{"formula": "CaRh2GeP", "sg": "I4mm", "xc": "PBEsol", "elastic constant C33 [GPa]": 183.6, "elastic constant C44 [GPa]": 66.87, "Drude plasma energy (mean over directions) [eV]": 3.829, "Drude plasma energy (in the basal plane) [eV]": 3.564, "Drude plasma energy (along c) [eV]": 4.311, "resistivity times mean free path, ρλ (mean over directions) [10⁻¹⁶ Ω m²]": 15.76}
{"formula": "CoNiB2", "sg": "Amm2", "case": "at 8 GPa", "xc": "r2SCAN+rVV10", "volume [Å³ per atom]": 8}